With RPBE//r2SCAN+rVV10, we obtain for the reaction Cu* + Hacac(g) → Cu(acac)(g) + 0.5 H2(g) at the added Cu atom (originally bonded to 3 Cu) on adatom on Cu(111) (simulation cell with a 1.37 nm² cross-section parallel to the surface) (remark: not checked against measurements) an overall reaction energy, normalised to the number of atoms removed of 1.21 eV.
With rev-vdW-DF2//r2SCAN+rVV10, we obtain for the etch reaction LaF3(s) + 2 HNMe2(g) → LaF(NMe2)2(g) + 2 HF(g) of bulk LaF3 (P-3c1) (remark: only r2SCAN+rVV10 has a lab check's verdict) an overall reaction energy, normalised to the number of atoms removed of 6.88 eV.
With rev-vdW-DF2//r2SCAN+rVV10, we obtain for the etch reaction YF3(s) + 2 pyridine(g) → YF3(py)2(g) (py = pyridine) of bulk YF3 (Pnma) (remark: only r2SCAN+rVV10 has a lab check's verdict) an overall reaction energy, normalised to the number of atoms removed of 1.69 eV.
With ωB97M-V//r2SCAN+rVV10, we obtain for the etch reaction AlF3(s) + C2H6(g) → AlF2(C2H5)(g) + HF(g) of periodic bulk crystal of AlF3 (R-3c) (remark: only r2SCAN+rVV10 has a lab check's verdict) an overall reaction energy, normalised to the number of atoms removed of 5.05 eV.
Calculations on the reaction Hf* + 4 F* + 3 C2H6(g) → Hf vacancy + HfF(C2H5)3(g) + 3 HF(g) at a top Hf atom (originally bonded to 5 F and 1 O) on amorphous HfO2 with 6.7×10¹⁴ F atoms/cm² (simulation cell with a 1.19 nm² cross-section parallel to the surface) with rev-vdW-DF2//r2SCAN+rVV10 (remark: r2SCAN+rVV10 missed its lab check on which materials etch; one patch of a glass that a learned potential made; the surface is metastable, as it has a lower form) yield an overall reaction energy, normalised to the number of atoms removed of 10.69 eV.
With ωB97M-V//r2SCAN+rVV10, we obtain for the reaction Sc* + 3 F* + HNMe2(g) → Sc vacancy + ScF2(NMe2)(g) + HF(g) at a top Sc atom (originally bonded to 5 F) on ScF3(100) (5-fold-coordinated site) (simulation cell with a 1.62 nm² cross-section parallel to the surface) (remark: r2SCAN+rVV10 missed its lab check on which materials etch; the vacancy's form may be peculiar to r2SCAN+rVV10) an overall reaction energy, normalised to the number of atoms removed of 6.70 eV.
With RPBE//r2SCAN+rVV10, we obtain for the reaction Al* + 3 F* + NMe3(g) → Al vacancy + AlF3(NMe3)(g) at a top Al atom (originally bonded to 3 O and 3 F) on (0001) surface of fluorinated α-Al2O3, 15.3 F atoms/nm² (simulation cell with a 1.37 nm² cross-section parallel to the surface) (remark: not checked against measurements) an overall reaction energy, normalised to the number of atoms removed of 0.94 eV.
With r2SCAN+rVV10, we obtain for the reaction Zr* + 4 F* + 3 Zn(C2H5)2(g) → Zr vacancy + ZrF(C2H5)3(g) + 3 ZnF(C2H5)(g) at a top Zr atom (originally bonded to already come out onto the surface, 6.4 Å from its site, and has 6 F) on fluorinated monoclinic ZrO2(-111) surface at a F coverage of 18.0 nm⁻² (on a reconstructed surface, cell area 1.33 nm²) (remark: this method missed its lab check on which materials etch; the surface has many rebuilt forms, and lower ones may exist; the surface is metastable, as it has a lower form) an overall reaction energy, normalised to the number of atoms removed of 6.17 eV.
With RPBE//r2SCAN+rVV10, we obtain for the reaction Y* + 3 F* + 2 Al(CH3)3(g) → Y vacancy + YF(CH3)2(g) + 2 AlF(CH3)2(g) at a top Y atom (originally bonded to 3 O and 3 F) on fluorinated bixbyite Y2O3(111), with 3.1 F per nm² (1.94 nm² cell) (remark: r2SCAN+rVV10 missed its lab check on which materials etch) an overall reaction energy, normalised to the number of atoms removed of 7.31 eV.
With HSE06-D3(BJ)//r2SCAN+rVV10, we obtain for the reaction Hf* + 4 F* + 2 HBr(g) → HfF2Br2(g) + 2 HF(g) at the added Hf atom (originally bonded to 6 F) on HfF4(100) slab with one more HfF4 unit (simulation cell with a 1.52 nm² cross-section parallel to the surface) (remark: r2SCAN+rVV10 missed its lab check on which materials etch) an overall reaction energy, normalised to the number of atoms removed of 1.91 eV.
With rev-vdW-DF2//r2SCAN+rVV10, we obtain for the reaction Ni* + 2 Cl* + 2 HNMe2(g) → Ni vacancy + Ni(NMe2)2(g) + 2 HCl(g) at a top Ni atom (originally bonded to 5 Cl) on (10-14) surface of NiCl2 (simulation cell with a 1.44 nm² cross-section parallel to the surface) (remark: r2SCAN+rVV10 missed its lab check on which materials etch; its electronic state is in doubt) an overall reaction energy, normalised to the number of atoms removed of 3.77 eV.
With ωB97M-V//r2SCAN+rVV10, we obtain for the reaction Zr* + 4 F* + 2 NH3(g) → ZrF4(NH3)2(g) at the added Zr atom (originally bonded to 6 F) on β-ZrF4(100) with one added ZrF4 unit (1.54 nm² cell) (remark: not checked against measurements) an overall reaction energy, normalised to the number of atoms removed of 0.14 eV.
Calculations on the reaction Ga* + 3 F* + HI(g) → Ga vacancy + GaF2I(g) + HF(g) at a top Ga atom (originally bonded to 5 F) on GaF3(01-12) (5-fold-coordinated site) (simulation cell with a 2.01 nm² cross-section parallel to the surface) with r2SCAN+rVV10 (remark: this method missed its lab check on which materials etch) yield an overall reaction energy, normalised to the number of atoms removed of 4.11 eV.
Calculations on the etch reaction MgCl2(s) + 2 NH3(g) → Mg(NH2)2(g) + 2 HCl(g) of periodic bulk crystal of MgCl2 (R-3m) with rev-vdW-DF2//r2SCAN+rVV10 (remark: only r2SCAN+rVV10 has a lab check's verdict) yield an overall reaction energy, normalised to the number of atoms removed of 5.30 eV.
Calculations on the reaction Zn* + 2 F* + pyridine(g) → Zn vacancy + ZnF2(py)(g) (py = pyridine) at a top Zn atom (originally bonded to 4 F and 1 O) on fluorinated wurtzite ZnO(10-10), with 11.9 F per nm² (1.34 nm² cell) with r2SCAN+rVV10 (remark: not checked against measurements; the surface is metastable, as it has a lower form) yield an overall reaction energy, normalised to the number of atoms removed of 1.57 eV.
Calculations on the etch reaction ZnF2(s) + 2 NH3(g) → ZnF2(NH3)2(g) of periodic bulk crystal of ZnF2 (P42/mnm) with rev-vdW-DF2//r2SCAN+rVV10 (remark: only r2SCAN+rVV10 has a lab check's verdict) yield an overall reaction energy, normalised to the number of atoms removed of 0.62 eV.
Calculations on the etch reaction LiF(s) + HNMe2(g) → Li(NMe2)(g) + HF(g) of periodic bulk crystal of LiF (Fm-3m) with rev-vdW-DF2//r2SCAN+rVV10 (remark: only r2SCAN+rVV10 has a lab check's verdict) yield an overall reaction energy, normalised to the number of atoms removed of 4.40 eV.
With r2SCAN+rVV10, we obtain for the reaction Ga* + 3 F* + 2 Htfac(g) → Ga vacancy + GaF(tfac)2(g) + 2 HF(g) (tfac = trifluoroacetylacetonate) at a top Ga atom (originally bonded to 3 F and 2 O) on fluorinated β-Ga2O3(010), with 11.6 F per nm² (1.37 nm² cell) (remark: this method missed its lab check on which materials etch; the surface is metastable, as it has a lower form) an overall reaction energy, normalised to the number of atoms removed of 3.90 eV.
With rev-vdW-DF2//r2SCAN+rVV10, we obtain for the etch reaction ZrF4(s) + CF3COOH(g) → ZrF3(CF3COO)(g) + HF(g) of periodic bulk crystal of ZrF4 (C2/c) (remark: only r2SCAN+rVV10 has a lab check's verdict) an overall reaction energy, normalised to the number of atoms removed of 2.21 eV.
With ωB97M-V//r2SCAN+rVV10, we obtain for the etch reaction MgF2(s) + H2(g) → MgHF(g) + HF(g) of periodic bulk crystal of MgF2 (P42/mnm) (remark: only r2SCAN+rVV10 has a lab check's verdict) an overall reaction energy, normalised to the number of atoms removed of 5.73 eV.
With ωB97M-V//r2SCAN+rVV10, we obtain for the reaction Sr* + 2 F* + CH4(g) → Sr vacancy + SrF(CH3)(g) + HF(g) at a top Sr atom (originally bonded to 7 F) on (111) surface of SrF2 (simulation cell with a 1.29 nm² cross-section parallel to the surface) (remark: r2SCAN+rVV10 missed its lab check on which materials etch) an overall reaction energy, normalised to the number of atoms removed of 9.59 eV.
With ωB97M-V//r2SCAN+rVV10, we obtain for the reaction Al* + 3 F* + 3 HBr(g) → Al vacancy + AlBr3(g) + 3 HF(g) at a top Al atom (originally bonded to 4 F and 2 O) on glassy AlOF (on a reconstructed surface, cell area 1.39 nm²) (remark: r2SCAN+rVV10 missed its lab check on which materials etch; one site of one small amorphous model) an overall reaction energy, normalised to the number of atoms removed of 6.05 eV.
With r2SCAN+rVV10, we obtain for the etch reaction ZnCl2(s) + NMe3(g) → ZnCl2(NMe3)(g) of periodic bulk crystal of ZnCl2 (Pna21) an overall reaction energy, normalised to the number of atoms removed of 0.45 eV.
With rev-vdW-DF2//r2SCAN+rVV10, we obtain for the etch reaction CoCl2(s) + NH3(g) → CoCl2(NH3)(g) of periodic bulk crystal of CoCl2 (R-3m) (remark: only r2SCAN+rVV10 has a lab check's verdict) an overall reaction energy, normalised to the number of atoms removed of 0.75 eV.
With HSE06-D3(BJ)//r2SCAN+rVV10, we obtain for the etch reaction SnO2(s) + 4 Hhfac(g) → Sn(hfac)4(g) + 2 H2O(g) of periodic bulk crystal of SnO2 (P42/mnm) (remark: only r2SCAN+rVV10 has a lab check's verdict) an overall reaction energy, normalised to the number of atoms removed of 0.94 eV.
With r2SCAN+rVV10, we obtain for the etch reaction Rh(s) + Hhfac(g) → Rh(hfac)(g) + 0.5 H2(g) of crystalline Rh (Fm-3m) (remark: a structure isn't fully relaxed; another spin state is close in energy) an overall reaction energy, normalised to the number of atoms removed of 4.00 eV.
With RPBE//r2SCAN+rVV10, we obtain for the reaction In* + 3 F* + 3 Sn(acac)2(g) → In vacancy + In(acac)3(g) + 3 SnF(acac)(g) at a top In atom (originally bonded to 3 O and 3 F) on fluorinated bixbyite In2O3(111), with 3.4 F per nm² (1.78 nm² cell) (remark: r2SCAN+rVV10 missed its lab check on which materials etch) an overall reaction energy, normalised to the number of atoms removed of 1.53 eV.
With rev-vdW-DF2//r2SCAN+rVV10, we obtain for the reaction In* + 3 F* + 3 HCOOH(g) → In vacancy + In(HCOO)3(g) + 3 HF(g) at a top In atom (originally bonded to 6 F) on (01-12) surface of InF3 (simulation cell with a 1.17 nm² cross-section parallel to the surface) (remark: r2SCAN+rVV10 missed its lab check on which materials etch) an overall reaction energy, normalised to the number of atoms removed of 3.01 eV.